Relaxed structures from a DFT study of Ga substituting for Al at the Σ9 (221)[1-10] symmetric tilt grain boundary in fcc Al; one Ga atom per 0.48 nm² of boundary, pulled along its normal at 0 K with the lateral lattice held, 80-site bicrystal 5.6 Å across at its narrowest with boundaries 14 Å apart

They can include metastable forms, forms that only their symmetry keeps from distorting, and reference structures, such as a clean host or a free molecule. Many lattices were held, and may come from another functional. Learned potentials proposed many of the starting structures, and made any amorphous part.

A periodic cell (78 Al and 2 Ga atoms), relaxed in r2SCAN with the lattice held, which leaves a tensile stress of 0.0 GPa along z:
80
Lattice="5.6408 0 0 2.8204 8.4612 0 0 0 27.4244" pbc="T T T"
Ga 4.225 5.19 0.606
Al 7.046 5.184 0.594
Al 2.813 7.469 1.228
Al 5.64 7.468 1.227
Al 1.407 1.435 1.796
Al 4.227 1.434 1.805
Al 2.814 3.735 2.522
Al 5.639 3.735 2.522
Al 7.046 6.096 3.242
Al 4.226 6.101 3.253
Al 2.817 0.012 3.841
Al 5.639 0.012 3.842
Al 1.407 2.34 4.528
Al 4.227 2.341 4.53
Al 2.817 4.685 5.2
Al 5.638 4.685 5.199
Al 4.228 7.06 5.862
Al 7.048 7.058 5.857
Al 2.819 0.944 6.519
Al 5.639 0.944 6.52
Al 1.409 3.292 7.196
Al 4.228 3.292 7.196
Al 2.82 5.64 7.858
Al 5.64 5.637 7.854
Al 4.229 8.012 8.517
Al 7.05 8.012 8.515
Al 2.82 1.894 9.185
Al 5.64 1.896 9.186
Al 1.408 4.225 9.874
Al 4.229 4.224 9.875
Al 2.821 6.6 10.474
Al 5.641 6.595 10.464
Al 1.407 0.5 11.192
Al 4.232 0.501 11.192
Al 2.819 2.802 11.908
Al 5.64 2.801 11.917
Al 4.226 5.226 12.491
Al 7.052 5.227 12.492
Al 2.819 7.511 13.119
Ga 5.639 7.508 13.107
Al 1.41 3.252 14.307
Al 4.228 3.252 14.307
Al 2.819 0.965 14.936
Al 5.639 0.98 14.965
Al 4.225 7.011 15.517
Al 7.053 7.01 15.516
Al 2.819 4.708 16.224
Al 5.639 4.713 16.225
Al 1.412 2.355 16.96
Al 4.228 2.355 16.96
Al 2.818 8.438 17.565
Al 5.638 8.439 17.551
Al 4.229 6.11 18.24
Al 7.049 6.11 18.239
Al 2.818 3.771 18.912
Al 5.638 3.769 18.909
Al 1.409 1.399 19.574
Al 4.228 1.398 19.573
Al 2.818 7.514 20.235
Al 5.637 7.516 20.234
Al 4.229 5.169 20.906
Al 7.048 5.17 20.905
Al 2.818 2.825 21.567
Al 5.637 2.824 21.566
Al 1.407 0.455 22.231
Al 4.227 0.453 22.228
Al 2.817 6.574 22.899
Al 5.637 6.575 22.899
Al 4.228 4.246 23.589
Al 7.048 4.246 23.575
Al 2.817 1.869 24.181
Al 5.634 1.87 24.18
Al 4.227 7.972 24.914
Al 7.048 7.977 24.914
Al 2.813 5.673 25.62
Al 5.642 5.674 25.621
Al 1.407 3.246 26.179
Al 4.227 3.262 26.207
Al 2.818 0.973 26.831
Al 5.636 0.973 26.831

A periodic cell (78 Al and 2 Ga atoms), relaxed in r2SCAN with the lattice held, which leaves a tensile stress of 3.3 GPa along z:
80
Lattice="5.6408 0 0 2.8204 8.4612 0 0 0 28.2472" pbc="T T T"
Ga 4.231 5.157 0.61
Al 7.051 5.152 0.604
Al 2.818 7.451 1.313
Al 5.642 7.451 1.312
Al 1.409 1.42 1.862
Al 4.23 1.417 1.873
Al 2.818 3.728 2.622
Al 5.641 3.728 2.621
Al 4.229 6.084 3.373
Al 7.049 6.078 3.356
Al 0 0.002 3.972
Al 2.82 0.002 3.971
Al 1.409 2.337 4.677
Al 4.229 2.337 4.681
Al 2.818 4.677 5.374
Al 5.64 4.677 5.372
Al 4.229 7.052 6.039
Al 7.05 7.051 6.034
Al 2.82 0.937 6.713
Al 5.641 0.937 6.714
Al 1.409 3.287 7.41
Al 4.229 3.287 7.412
Al 2.82 5.635 8.091
Al 5.641 5.634 8.086
Al 4.23 8.008 8.753
Al 7.052 8.009 8.751
Al 2.821 1.888 9.443
Al 5.641 1.888 9.447
Al 1.409 4.223 10.153
Al 4.23 4.223 10.153
Al 2.821 6.607 10.769
Al 5.641 6.602 10.753
Al 1.409 0.497 11.503
Al 4.232 0.497 11.503
Al 2.82 2.807 12.25
Al 5.64 2.805 12.261
Al 4.228 5.234 12.813
Al 7.053 5.234 12.814
Al 2.821 7.533 13.52
Ga 5.639 7.529 13.514
Al 1.409 3.282 14.732
Al 4.227 3.282 14.733
Al 2.818 0.978 15.432
Al 5.638 0.992 15.454
Al 4.223 7.025 16.012
Al 7.053 7.025 16.009
Al 2.818 4.712 16.737
Al 5.638 4.717 16.736
Al 1.41 2.366 17.486
Al 4.227 2.367 17.486
Al 2.817 8.447 18.107
Al 5.638 8.447 18.099
Al 4.229 6.109 18.804
Al 7.048 6.109 18.803
Al 2.818 3.771 19.495
Al 5.639 3.77 19.491
Al 1.409 1.4 20.163
Al 4.229 1.4 20.163
Al 2.818 7.514 20.84
Al 5.637 7.515 20.84
Al 4.23 5.165 21.531
Al 7.049 5.166 21.532
Al 2.818 2.819 22.209
Al 5.638 2.819 22.208
Al 1.408 0.449 22.88
Al 4.228 0.448 22.877
Al 2.819 6.571 23.568
Al 5.638 6.572 23.568
Al 4.23 4.233 24.272
Al 7.05 4.234 24.264
Al 2.82 1.853 24.886
Al 5.637 1.853 24.886
Al 4.229 7.964 25.635
Al 7.05 7.969 25.635
Al 2.815 5.656 26.36
Al 5.645 5.656 26.361
Al 1.409 3.229 26.919
Al 4.229 3.242 26.94
Al 2.821 0.939 27.638
Al 5.639 0.939 27.639

A periodic cell (78 Al and 2 Ga atoms), relaxed in r2SCAN with the lattice held, which leaves a tensile stress of 5.6 GPa along z:
80
Lattice="5.6408 0 0 2.8204 8.4612 0 0 0 29.0699" pbc="T T T"
Ga 4.237 5.131 0.625
Al 7.056 5.126 0.611
Al 2.823 7.434 1.398
Al 5.647 7.433 1.397
Al 1.413 1.402 1.933
Al 4.234 1.401 1.947
Al 2.822 3.723 2.714
Al 5.646 3.723 2.713
Al 4.233 6.072 3.499
Al 7.053 6.067 3.476
Al 2.823 8.46 4.098
Al 5.644 8.46 4.099
Al 1.412 2.34 4.823
Al 4.232 2.34 4.828
Al 2.821 4.677 5.547
Al 5.643 4.677 5.545
Al 4.231 7.053 6.218
Al 7.052 7.053 6.212
Al 2.821 0.942 6.903
Al 5.642 0.942 6.905
Al 1.408 3.288 7.628
Al 4.229 3.288 7.63
Al 2.819 5.638 8.321
Al 5.64 5.638 8.315
Al 4.228 8.014 8.988
Al 7.05 8.014 8.986
Al 2.818 1.89 9.705
Al 5.638 1.89 9.711
Al 4.226 4.231 10.434
Al 7.047 4.231 10.434
Al 5.637 6.619 11.035
Al 2.817 6.624 11.057
Al 1.404 0.506 11.821
Al 4.228 0.506 11.819
Al 2.816 2.828 12.585
Al 5.637 2.828 12.597
Al 4.223 5.257 13.136
Al 7.048 5.256 13.136
Al 2.813 7.564 13.922
Ga 5.633 7.559 13.908
Al 1.41 3.312 15.149
Al 4.227 3.313 15.15
Al 2.819 1 15.926
Al 5.639 1.013 15.943
Al 4.225 7.05 16.508
Al 7.054 7.051 16.51
Al 2.819 4.721 17.232
Al 5.639 4.725 17.232
Al 1.41 2.385 18.015
Al 4.229 2.385 18.015
Al 2.819 0 18.645
Al 8.459 8.46 18.648
Al 4.23 6.112 19.36
Al 7.05 6.112 19.36
Al 2.82 3.778 20.076
Al 5.64 3.777 20.074
Al 1.411 1.405 20.754
Al 4.232 1.406 20.755
Al 2.82 7.516 21.442
Al 5.64 7.516 21.443
Al 4.232 5.17 22.162
Al 7.052 5.17 22.163
Al 2.821 2.819 22.848
Al 5.642 2.819 22.85
Al 1.412 0.448 23.53
Al 4.232 0.448 23.528
Al 2.823 6.575 24.244
Al 5.643 6.575 24.244
Al 1.413 4.226 24.955
Al 4.234 4.225 24.958
Al 2.824 1.841 25.589
Al 5.642 1.841 25.589
Al 4.234 7.961 26.371
Al 7.054 7.966 26.371
Al 2.819 5.636 27.093
Al 5.648 5.636 27.094
Al 1.413 3.213 27.662
Al 4.234 3.226 27.678
Al 2.825 0.913 28.452
Al 5.642 0.914 28.453

A periodic cell (78 Al and 2 Ga atoms), relaxed in r2SCAN with the lattice held, which leaves a tensile stress of 7.4 GPa along z:
80
Lattice="5.6408 0 0 2.8204 8.4612 0 0 0 29.8926" pbc="T T T"
Ga 4.233 5.094 0.616
Al 7.053 5.086 0.61
Al 2.82 7.392 1.492
Al 5.645 7.391 1.489
Al 1.413 1.363 2.016
Al 4.233 1.362 2.028
Al 2.823 3.705 2.785
Al 5.645 3.704 2.784
Al 4.233 6.038 3.632
Al 7.053 6.033 3.607
Al 2.823 8.441 4.226
Al 5.644 8.44 4.225
Al 1.413 2.333 4.956
Al 4.233 2.333 4.964
Al 2.822 4.663 5.727
Al 5.644 4.663 5.723
Al 4.233 7.047 6.396
Al 7.053 7.047 6.389
Al 2.822 0.945 7.087
Al 5.644 0.945 7.088
Al 1.411 3.285 7.855
Al 4.232 3.285 7.856
Al 5.643 5.645 8.548
Al 2.822 5.644 8.554
Al 4.231 8.028 9.22
Al 7.054 8.028 9.217
Al 2.822 1.898 9.979
Al 5.642 1.898 9.987
Al 4.231 4.251 10.717
Al 7.052 4.251 10.718
Al 2.822 6.658 11.337
Al 5.642 6.653 11.311
Al 1.41 0.525 12.159
Al 4.233 0.525 12.157
Al 2.821 2.868 12.915
Al 5.642 2.866 12.928
Al 4.229 5.299 13.453
Al 7.053 5.299 13.454
Al 2.821 7.604 14.334
Ga 5.64 7.596 14.328
Al 1.414 3.345 15.554
Al 4.231 3.346 15.555
Al 2.822 1.038 16.432
Al 5.642 1.046 16.441
Al 4.228 7.092 17.029
Al 7.055 7.092 17.028
Al 2.821 4.735 17.704
Al 5.642 4.739 17.706
Al 1.412 2.417 18.554
Al 4.232 2.418 18.554
Al 2.821 0.024 19.198
Al 5.642 0.023 19.193
Al 4.232 6.117 19.904
Al 7.052 6.117 19.904
Al 2.822 3.791 20.663
Al 5.642 3.791 20.663
Al 1.412 1.413 21.346
Al 4.233 1.414 21.347
Al 2.822 7.513 22.035
Al 5.642 7.513 22.037
Al 4.233 5.174 22.8
Al 7.053 5.174 22.801
Al 2.822 2.812 23.489
Al 5.643 2.813 23.492
Al 1.412 0.435 24.174
Al 4.233 0.435 24.171
Al 2.823 6.57 24.932
Al 5.643 6.57 24.932
Al 1.412 4.202 25.642
Al 4.232 4.202 25.64
Al 2.822 1.808 26.282
Al 5.642 1.808 26.283
Al 4.233 7.948 27.13
Al 7.053 7.952 27.132
Al 2.817 5.595 27.809
Al 5.645 5.595 27.808
Al 1.411 3.18 28.395
Al 4.232 3.189 28.404
Al 2.823 0.881 29.281
Al 5.64 0.881 29.281

A periodic cell (78 Al and 2 Ga atoms), relaxed in r2SCAN with the lattice held, which leaves a tensile stress of 8.4 GPa along z:
80
Lattice="5.6408 0 0 2.8204 8.4612 0 0 0 30.7154" pbc="T T T"
Ga 4.228 5.023 0.536
Al 7.048 5.009 0.538
Al 2.818 7.264 1.635
Al 5.644 7.263 1.635
Al 1.411 1.259 2.11
Al 4.231 1.26 2.119
Al 2.819 3.663 2.769
Al 5.642 3.663 2.769
Al 4.232 5.932 3.823
Al 7.052 5.929 3.802
Al 2.822 8.379 4.362
Al 5.643 8.379 4.363
Al 1.412 2.326 5.016
Al 4.232 2.326 5.026
Al 2.822 4.608 5.973
Al 5.644 4.607 5.97
Al 4.232 7.028 6.576
Al 7.054 7.029 6.572
Al 2.823 0.967 7.207
Al 5.645 0.968 7.206
Al 1.413 3.259 8.145
Al 4.234 3.259 8.144
Al 2.824 5.659 8.779
Al 5.645 5.66 8.773
Al 4.233 8.08 9.382
Al 7.056 8.08 9.378
Al 2.825 1.9 10.326
Al 5.645 1.9 10.334
Al 4.235 4.309 10.988
Al 7.055 4.309 10.988
Al 2.825 6.758 11.549
Al 5.645 6.756 11.529
Al 1.414 0.563 12.583
Al 4.237 0.563 12.583
Al 2.826 2.966 13.231
Al 5.646 2.967 13.243
Al 4.234 5.425 13.715
Al 7.06 5.424 13.716
Al 2.829 7.679 14.813
Ga 5.65 7.666 14.812
Al 1.419 3.414 15.878
Al 4.237 3.415 15.878
Al 2.828 1.182 16.998
Al 5.648 1.181 16.991
Al 4.236 7.201 17.516
Al 7.062 7.201 17.515
Al 2.827 4.781 18.067
Al 5.647 4.783 18.07
Al 1.416 2.539 19.164
Al 4.237 2.539 19.166
Al 2.828 0.089 19.738
Al 5.647 0.088 19.73
Al 4.237 6.116 20.354
Al 7.058 6.116 20.354
Al 2.827 3.853 21.341
Al 5.647 3.854 21.342
Al 1.416 1.431 21.934
Al 4.238 1.432 21.937
Al 2.826 7.483 22.543
Al 5.647 7.483 22.546
Al 4.236 5.208 23.518
Al 7.058 5.208 23.522
Al 2.826 2.798 24.13
Al 5.647 2.799 24.131
Al 1.417 0.375 24.724
Al 4.237 0.375 24.723
Al 2.826 6.575 25.712
Al 5.647 6.574 25.711
Al 1.416 4.141 26.334
Al 4.236 4.141 26.328
Al 2.826 1.69 26.9
Al 5.647 1.69 26.9
Al 4.237 7.907 27.996
Al 7.057 7.909 27.999
Al 5.649 5.489 28.55
Al 2.823 5.489 28.551
Al 1.415 3.047 29.075
Al 4.235 3.046 29.067
Al 2.826 0.813 30.189
Al 5.644 0.813 30.188

A periodic cell (78 Al and 2 Ga atoms), relaxed in r2SCAN with the lattice held, which leaves a tensile stress of 8.2 GPa along z:
80
Lattice="5.6408 0 0 2.8204 8.4612 0 0 0 31.5381" pbc="T T T"
Al 7.051 4.862 0.442
Ga 4.23 4.897 0.457
Al 2.816 6.941 1.885
Al 5.646 6.94 1.886
Al 1.411 0.995 2.182
Al 4.231 1.005 2.184
Al 2.816 3.511 2.603
Al 5.644 3.511 2.602
Al 4.232 5.615 4.109
Al 7.052 5.615 4.103
Al 2.824 8.212 4.488
Al 5.644 8.211 4.488
Al 1.412 2.321 4.894
Al 4.232 2.324 4.898
Al 2.822 4.415 6.371
Al 5.644 4.415 6.37
Al 4.234 6.976 6.743
Al 7.055 6.976 6.741
Al 2.824 1.066 7.148
Al 5.645 1.067 7.147
Al 1.414 3.16 8.61
Al 4.235 3.161 8.609
Al 2.824 5.712 9.015
Al 5.646 5.713 9.013
Al 4.236 8.275 9.386
Al 7.057 8.274 9.384
Al 2.826 1.904 10.859
Al 5.646 1.907 10.863
Al 4.235 4.478 11.268
Al 7.055 4.477 11.269
Al 5.646 7.076 11.646
Al 2.826 7.076 11.653
Al 1.412 0.718 13.154
Al 4.24 0.718 13.154
Al 2.826 3.226 13.574
Al 5.646 3.234 13.576
Al 4.23 5.752 13.87
Al 7.06 5.752 13.871
Al 2.823 7.829 15.316
Ga 5.642 7.796 15.3
Al 1.417 3.657 16.122
Al 4.236 3.657 16.122
Al 2.826 1.719 17.724
Al 5.646 1.685 17.678
Al 4.236 7.605 17.897
Al 7.054 7.605 17.894
Al 2.827 5.042 18.265
Al 5.647 5.035 18.271
Al 1.413 2.986 19.921
Al 4.241 2.985 19.922
Al 5.644 0.323 20.233
Al 2.825 0.316 20.251
Al 4.237 6.164 20.573
Al 7.058 6.162 20.572
Al 2.826 4.125 22.196
Al 5.646 4.129 22.199
Al 1.413 1.508 22.505
Al 4.236 1.509 22.508
Al 2.824 7.359 22.842
Al 5.646 7.357 22.85
Al 4.234 5.33 24.447
Al 7.055 5.328 24.456
Al 2.823 2.717 24.789
Al 5.646 2.718 24.793
Al 1.412 0.096 25.098
Al 4.233 0.1 25.101
Al 2.821 6.525 26.724
Al 5.642 6.523 26.723
Al 4.234 3.91 27.045
Al 1.414 3.903 27.065
Al 2.818 1.242 27.375
Al 5.645 1.241 27.376
Al 7.052 7.646 29.032
Al 4.231 7.652 29.025
Al 2.824 5.083 29.403
Al 5.641 5.083 29.399
Al 1.411 2.542 29.62
Al 4.231 2.508 29.573
Al 2.822 0.57 31.174
Al 5.641 0.569 31.174

A periodic cell (78 Al and 2 Ga atoms), relaxed in r2SCAN with the lattice held, which leaves a tensile stress of 9.1 GPa along z:
80
Lattice="5.6408 0 0 2.8204 8.4612 0 0 0 32.3608" pbc="T T T"
Al 7.055 4.849 0.522
Ga 4.234 4.872 0.539
Al 2.823 6.835 2.072
Al 5.652 6.835 2.073
Al 1.418 0.899 2.21
Al 4.239 0.909 2.212
Al 2.821 3.437 2.681
Al 5.652 3.437 2.681
Al 4.237 5.521 4.308
Al 7.058 5.521 4.305
Al 2.83 8.172 4.635
Al 5.65 8.17 4.635
Al 1.417 2.295 4.991
Al 4.237 2.299 4.994
Al 2.827 4.357 6.601
Al 5.649 4.356 6.6
Al 4.238 6.955 6.926
Al 7.06 6.956 6.924
Al 2.828 1.09 7.29
Al 5.648 1.089 7.289
Al 1.418 3.136 8.879
Al 4.237 3.135 8.879
Al 2.827 5.731 9.245
Al 5.648 5.732 9.243
Al 4.237 8.33 9.569
Al 7.058 8.33 9.567
Al 2.827 1.927 11.177
Al 5.647 1.932 11.18
Al 4.235 4.518 11.533
Al 7.055 4.516 11.534
Al 2.827 7.168 11.863
Al 5.646 7.169 11.86
Al 1.41 0.792 13.49
Al 4.241 0.791 13.49
Al 2.824 3.321 13.961
Al 5.644 3.331 13.963
Al 4.229 5.857 14.093
Al 7.059 5.857 14.095
Al 2.822 7.841 15.65
Ga 5.642 7.817 15.632
Al 1.41 3.76 16.568
Al 4.229 3.761 16.568
Al 2.818 1.929 18.331
Al 5.638 1.912 18.303
Al 4.228 7.788 18.315
Al 7.051 7.788 18.307
Al 2.818 5.186 18.725
Al 5.639 5.18 18.732
Al 1.407 3.144 20.545
Al 4.232 3.141 20.546
Al 2.82 0.402 20.798
Al 5.64 0.406 20.777
Al 4.231 6.234 21.064
Al 7.051 6.233 21.064
Al 2.821 4.212 22.845
Al 5.642 4.215 22.847
Al 1.411 1.545 23.095
Al 4.234 1.544 23.099
Al 2.822 7.343 23.388
Al 5.643 7.338 23.395
Al 4.233 5.347 25.137
Al 7.054 5.343 25.144
Al 2.822 2.68 25.432
Al 5.645 2.68 25.437
Al 1.414 0.009 25.684
Al 4.235 0.012 25.686
Al 2.825 6.452 27.469
Al 5.646 6.45 27.469
Al 4.235 3.821 27.735
Al 1.416 3.819 27.756
Al 2.824 1.08 27.985
Al 5.649 1.079 27.986
Al 4.239 7.504 29.8
Al 7.059 7.497 29.807
Al 1.419 2.307 30.228
Al 4.239 2.29 30.201
Al 2.825 4.894 30.226
Al 5.647 4.894 30.219
Al 2.831 0.459 31.967
Al 5.649 0.46 31.966

A periodic cell (78 Al and 2 Ga atoms), relaxed in r2SCAN with the lattice held, which leaves a tensile stress of 9.1 GPa along z:
80
Lattice="5.6408 0 0 2.8204 8.4612 0 0 0 32.7722" pbc="T T T"
Al 7.07 4.744 0.538
Ga 4.25 4.775 0.566
Al 1.427 0.705 2.088
Al 4.248 0.717 2.086
Al 2.832 6.62 2.244
Al 5.664 6.621 2.246
Al 2.832 3.257 2.674
Al 5.663 3.259 2.676
Al 4.243 5.355 4.452
Al 7.063 5.355 4.45
Al 2.829 8.1 4.709
Al 5.65 8.098 4.71
Al 1.422 2.233 5.016
Al 4.242 2.239 5.017
Al 2.828 4.273 6.754
Al 5.649 4.272 6.754
Al 4.237 6.918 7.018
Al 7.058 6.92 7.015
Al 2.827 1.105 7.344
Al 5.647 1.105 7.345
Al 1.413 3.124 9.044
Al 4.233 3.123 9.045
Al 2.823 5.768 9.371
Al 5.644 5.769 9.368
Al 4.231 8.415 9.633
Al 7.053 8.414 9.633
Al 2.818 1.986 11.368
Al 5.638 1.992 11.37
Al 4.23 4.591 11.677
Al 7.05 4.589 11.679
Al 2.817 7.329 11.937
Al 5.637 7.328 11.935
Al 1.396 0.958 13.707
Al 4.227 0.96 13.708
Al 4.216 6.066 14.145
Al 7.047 6.066 14.148
Al 2.814 3.506 14.27
Al 5.634 3.518 14.271
Al 2.809 7.946 15.849
Ga 5.629 7.916 15.823
Al 1.409 3.689 16.916
Al 4.228 3.688 16.916
Al 5.641 1.837 18.604
Al 2.82 1.854 18.639
Al 4.233 7.742 18.563
Al 7.056 7.741 18.566
Al 2.822 5.165 19.029
Al 5.642 5.162 19.033
Al 1.412 3.113 20.834
Al 4.237 3.11 20.836
Al 2.828 0.374 21.109
Al 5.648 0.376 21.082
Al 4.236 6.217 21.372
Al 7.056 6.216 21.371
Al 2.826 4.193 23.135
Al 5.647 4.197 23.137
Al 1.417 1.542 23.394
Al 4.241 1.542 23.399
Al 2.828 7.349 23.702
Al 5.649 7.345 23.709
Al 7.061 5.347 25.431
Al 4.24 5.351 25.424
Al 2.828 2.693 25.735
Al 5.652 2.692 25.74
Al 1.421 0.037 25.997
Al 4.242 0.041 25.999
Al 2.833 6.479 27.763
Al 5.654 6.477 27.762
Al 4.242 3.863 28.023
Al 1.421 3.859 28.051
Al 2.831 1.125 28.298
Al 5.657 1.123 28.3
Al 4.248 7.53 30.1
Al 7.068 7.528 30.104
Al 1.428 2.402 30.527
Al 4.248 2.386 30.492
Al 2.836 4.955 30.582
Al 5.659 4.955 30.58
Al 2.839 0.549 32.21
Al 5.658 0.55 32.21

A periodic cell (78 Al and 2 Ga atoms), relaxed in PBEsol with the lattice held, which leaves a tensile stress of 0.6 GPa along z:
80
Lattice="5.6798 0 0 2.8399 8.5197 0 0 0 27.614" pbc="T T T"
Ga 4.259 5.201 0.627
Al 7.099 5.194 0.611
Al 2.839 7.501 1.188
Al 5.684 7.501 1.189
Al 1.418 1.447 1.779
Al 4.259 1.445 1.787
Al 2.837 3.744 2.529
Al 5.68 3.745 2.529
Al 4.259 6.139 3.263
Al 7.098 6.134 3.254
Al 2.839 0.009 3.84
Al 5.68 0.009 3.841
Al 1.419 2.35 4.553
Al 4.259 2.35 4.555
Al 2.839 4.715 5.23
Al 5.679 4.715 5.229
Al 4.259 7.107 5.895
Al 7.098 7.106 5.89
Al 2.84 0.945 6.557
Al 5.679 0.946 6.558
Al 1.419 3.313 7.244
Al 4.258 3.313 7.245
Al 2.84 5.672 7.913
Al 5.679 5.671 7.908
Al 4.259 8.064 8.573
Al 7.099 8.064 8.572
Al 2.839 1.908 9.247
Al 5.679 1.908 9.25
Al 1.418 4.248 9.962
Al 4.259 4.249 9.963
Al 2.84 6.645 10.547
Al 5.68 6.641 10.538
Al 1.418 0.513 11.275
Al 4.26 0.514 11.275
Al 2.839 2.812 12.018
Al 5.679 2.81 12.027
Al 4.255 5.279 12.609
Al 7.1 5.278 12.609
Al 2.838 7.584 13.194
Ga 5.679 7.577 13.179
Al 1.421 3.303 14.419
Al 4.258 3.304 14.419
Al 2.839 0.991 14.987
Al 5.679 1.008 15.025
Al 4.256 7.06 15.589
Al 7.101 7.06 15.59
Al 2.839 4.761 16.33
Al 5.679 4.766 16.33
Al 1.422 2.378 17.069
Al 4.257 2.378 17.068
Al 5.677 8.503 17.643
Al 2.838 8.502 17.658
Al 4.259 6.164 18.36
Al 7.099 6.164 18.359
Al 2.838 3.804 19.039
Al 5.677 3.802 19.035
Al 1.419 1.414 19.702
Al 4.258 1.413 19.701
Al 2.838 7.575 20.368
Al 5.676 7.577 20.366
Al 7.098 5.213 21.049
Al 4.259 5.212 21.051
Al 2.838 2.855 21.717
Al 5.677 2.855 21.716
Al 1.418 0.467 22.381
Al 4.257 0.464 22.378
Al 2.837 6.625 23.059
Al 5.676 6.625 23.058
Al 4.258 4.286 23.775
Al 7.097 4.287 23.759
Al 2.839 1.889 24.348
Al 5.673 1.89 24.347
Al 4.256 8.022 25.088
Al 7.097 8.027 25.088
Al 2.835 5.729 25.83
Al 5.68 5.73 25.831
Al 1.416 3.259 26.388
Al 4.256 3.276 26.426
Al 2.836 0.965 26.999
Al 5.674 0.965 26.999

A periodic cell (78 Al and 2 Ga atoms), relaxed in PBEsol with the lattice held, which leaves a tensile stress of 3.3 GPa along z:
80
Lattice="5.6798 0 0 2.8399 8.5197 0 0 0 28.4424" pbc="T T T"
Al 7.095 5.147 0.63
Ga 4.254 5.156 0.644
Al 2.833 7.48 1.268
Al 5.677 7.478 1.266
Al 1.415 1.435 1.831
Al 4.255 1.431 1.842
Al 2.834 3.735 2.64
Al 5.675 3.735 2.638
Al 4.254 6.124 3.38
Al 7.094 6.119 3.365
Al 2.835 0.003 3.963
Al 5.676 0.004 3.964
Al 1.414 2.347 4.706
Al 4.254 2.348 4.71
Al 2.833 4.713 5.407
Al 5.674 4.713 5.406
Al 4.253 7.105 6.072
Al 7.093 7.105 6.066
Al 2.834 0.945 6.753
Al 5.674 0.946 6.755
Al 1.413 3.316 7.463
Al 4.252 3.317 7.464
Al 5.673 5.676 8.146
Al 2.834 5.676 8.152
Al 4.253 8.069 8.811
Al 7.093 8.069 8.81
Al 2.833 1.914 9.508
Al 5.673 1.914 9.513
Al 4.252 4.258 10.256
Al 7.091 4.257 10.255
Al 5.672 6.659 10.837
Al 2.833 6.665 10.851
Al 1.413 0.527 11.58
Al 4.254 0.528 11.579
Al 2.833 2.831 12.38
Al 5.673 2.826 12.392
Al 4.25 5.307 12.948
Al 7.094 5.305 12.945
Al 2.832 7.637 13.59
Ga 5.673 7.628 13.577
Al 1.416 3.356 14.854
Al 4.253 3.355 14.855
Al 2.834 1.02 15.483
Al 5.674 1.036 15.516
Al 4.25 7.079 16.062
Al 7.097 7.081 16.067
Al 2.835 4.777 16.853
Al 5.675 4.782 16.852
Al 1.417 2.4 17.596
Al 4.252 2.4 17.596
Al 5.673 8.517 18.185
Al 8.513 8.516 18.197
Al 4.255 6.172 18.928
Al 7.093 6.173 18.927
Al 2.835 3.811 19.629
Al 5.674 3.81 19.625
Al 1.416 1.421 20.294
Al 4.255 1.421 20.293
Al 2.835 7.581 20.978
Al 5.674 7.582 20.978
Al 4.256 5.214 21.683
Al 7.095 5.215 21.682
Al 2.835 2.855 22.368
Al 5.674 2.855 22.368
Al 1.416 0.466 23.036
Al 4.255 0.464 23.032
Al 2.837 6.623 23.735
Al 5.675 6.624 23.735
Al 4.258 4.279 24.476
Al 7.097 4.28 24.463
Al 2.838 1.874 25.064
Al 5.673 1.875 25.064
Al 4.256 8.014 25.811
Al 7.096 8.019 25.809
Al 2.832 5.716 26.598
Al 5.679 5.717 26.601
Al 1.417 3.239 27.139
Al 4.256 3.255 27.174
Al 2.837 0.92 27.809
Al 5.674 0.92 27.81

A periodic cell (78 Al and 2 Ga atoms), relaxed in PBEsol with the lattice held, which leaves a tensile stress of 5.3 GPa along z:
80
Lattice="5.6798 0 0 2.8399 8.5197 0 0 0 29.2708" pbc="T T T"
Al 7.093 5.098 0.64
Ga 4.254 5.106 0.652
Al 2.833 7.446 1.34
Al 5.676 7.446 1.341
Al 1.414 1.409 1.879
Al 4.255 1.404 1.892
Al 2.834 3.717 2.73
Al 5.675 3.717 2.729
Al 4.253 6.1 3.491
Al 7.093 6.095 3.472
Al 5.674 8.511 4.075
Al 8.514 8.511 4.075
Al 1.413 2.34 4.847
Al 4.253 2.34 4.854
Al 2.832 4.705 5.576
Al 5.673 4.706 5.574
Al 4.251 7.099 6.243
Al 7.092 7.099 6.238
Al 2.832 0.943 6.943
Al 5.672 0.944 6.944
Al 1.41 3.313 7.682
Al 4.25 3.313 7.684
Al 2.83 5.675 8.392
Al 5.67 5.675 8.385
Al 7.09 8.071 9.049
Al 4.249 8.071 9.051
Al 2.829 1.916 9.773
Al 5.669 1.916 9.779
Al 4.248 4.264 10.555
Al 7.087 4.263 10.554
Al 5.668 6.678 11.134
Al 2.829 6.683 11.153
Al 1.409 0.542 11.898
Al 4.249 0.542 11.895
Al 2.829 2.852 12.742
Al 5.669 2.847 12.758
Al 4.247 5.335 13.284
Al 7.09 5.334 13.281
Al 2.828 7.683 13.988
Ga 5.669 7.675 13.977
Al 1.413 3.406 15.281
Al 4.249 3.406 15.282
Al 2.83 1.051 15.97
Al 5.67 1.066 15.995
Al 4.248 7.107 16.536
Al 7.095 7.109 16.542
Al 2.832 4.794 17.357
Al 5.671 4.799 17.356
Al 1.414 2.42 18.117
Al 4.251 2.421 18.118
Al 2.831 0.011 18.718
Al 5.672 0.009 18.724
Al 4.253 6.177 19.484
Al 7.092 6.177 19.483
Al 2.833 3.815 20.211
Al 5.673 3.815 20.207
Al 1.414 1.423 20.88
Al 4.254 1.423 20.88
Al 2.834 7.578 21.582
Al 5.673 7.579 21.582
Al 4.255 5.212 22.317
Al 7.095 5.213 22.317
Al 2.835 2.848 23.018
Al 5.675 2.849 23.019
Al 1.416 0.456 23.691
Al 4.256 0.455 23.688
Al 2.838 6.614 24.417
Al 5.676 6.614 24.416
Al 4.258 4.261 25.18
Al 7.099 4.262 25.174
Al 2.839 1.849 25.78
Al 5.676 1.849 25.78
Al 4.258 7.993 26.546
Al 7.097 7.998 26.545
Al 2.834 5.684 27.363
Al 5.681 5.683 27.36
Al 1.418 3.204 27.898
Al 4.258 3.219 27.925
Al 2.838 0.866 28.621
Al 5.675 0.867 28.622
